First-principles data

crystal  space group  case  theory  result  experiment
NiCa₄Se₆  R3̄c, rhombohedral  -  PBEsol  VRH shear modulus G 13.18 GPa; aggregate Young's modulus Y (VRH) 35.70 GPa; C11 61.92 GPa; C12 38.02 GPa; C13 23.10 GPa; C33 76.08 GPa  -
In₃AuP₂Te₂  P4̄m2, tetragonal  -  N12  VRH shear modulus G 22.65 GPa; aggregate Young's modulus Y (VRH) 59.98 GPa; C11 89.83 GPa; C12 32.73 GPa; C13 47.06 GPa; C33 78.22 GPa  -
Ti6Ga2O  Fm-3m  -  SevenNet-0 (machine-learned potential)  VRH shear modulus G 31.38 GPa; aggregate Young's modulus Y (VRH) 87.61 GPa; C11 172.0 GPa; C12 124.3 GPa; C44 37.71 GPa; Poisson's ratio (Voigt–Reuss–Hill average) 0.396  -
pyrite-type silicon dioxide  -  -  r²SCAN  VRH shear modulus G 243.2 GPa; aggregate Young's modulus Y (VRH) 592.7 GPa; C11 696.2 GPa; C12 178.6 GPa; C44 233.3 GPa  SiO2 (amorphous): shear modulus = 30 GPa (quartz fiber); SiO2 (amorphous, fused quartz): Young's modulus = 73 GPa
sodium hydrogen sulfide (NaHS)  P2₁/m, monoclinic  using the NaHSe cell parameters  SevenNet-0+D3(BJ) (machine-learned potential)  VRH shear modulus G 5.34 GPa; aggregate Young's modulus Y (VRH) 13.84 GPa; Poisson's ratio (Voigt–Reuss–Hill average) 0.297; longitudinal wave speed cL in a polycrystal 3.276 km s⁻¹; aggregate shear-wave velocity VS 1.761 km s⁻¹; Debye temperature from elastic constants 223.2 K  -
Ir₇Ta  Fm3̄m, cubic  -  GFN1-xTB (tight binding)  VRH shear modulus G 153.1 GPa; aggregate Young's modulus Y (VRH) 377.8 GPa; C11 415.1 GPa; C12 147.8 GPa; C44 167.6 GPa; Poisson's ratio (Voigt–Reuss–Hill average) 0.234  -
In₃YN₄  Pm3̄m, cubic  using the ScIn₃N₄ cell parameters  r²SCAN  VRH shear modulus G 131.0 GPa; aggregate Young's modulus Y (VRH) 331.0 GPa; C11 404.8 GPa; C12 146.6 GPa; C44 132.4 GPa  -
Pb₃MgS₃Se  R3m, rhombohedral  -  PBEsol  VRH shear modulus G 30.66 GPa; aggregate Young's modulus Y (VRH) 78.96 GPa; C11 94.36 GPa; C12 41.14 GPa; C13 47.95 GPa  -
AlCoGe  P4/nmm, tetragonal  -  MACE-MPA-0 (machine-learned potential)  VRH shear modulus G 67.56 GPa; aggregate Young's modulus Y (VRH) 174.2 GPa; C11 220.5 GPa; C12 53.77 GPa; C13 104.2 GPa; C33 323.3 GPa  -
MoW₄Nb₃  I4/mmm, tetragonal  I4/mmm configuration, 50% heteroatomic pairs  PET-OMat-S (machine-learned potential)  VRH shear modulus G 78.75 GPa; aggregate Young's modulus Y (VRH) 213.0 GPa; maximum zone-centre phonon frequency ω_max of the modelled cell 264.9 cm^-1; ΔE relative to the P4/mmm configuration -0.780 meV/atom; Poisson's ratio (Voigt–Reuss–Hill average) 0.352; longitudinal wave speed cL in a polycrystal 5.019 km s⁻¹  -
C6H6N2O2Te  P-1  -  MACE-MPA-0+D3(BJ) (machine-learned potential)  VRH shear modulus G 7.18 GPa; aggregate Young's modulus Y (VRH) 18.91 GPa; Poisson's ratio (Voigt–Reuss–Hill average) 0.316  -
KMg4Sb3  R-3m  -  MACE-MPA-0 (machine-learned potential)  VRH shear modulus G 12.94 GPa; aggregate Young's modulus Y (VRH) 32.96 GPa; C11 51.32 GPa; C12 26.70 GPa; C13 11.74 GPa; C33 30.19 GPa  -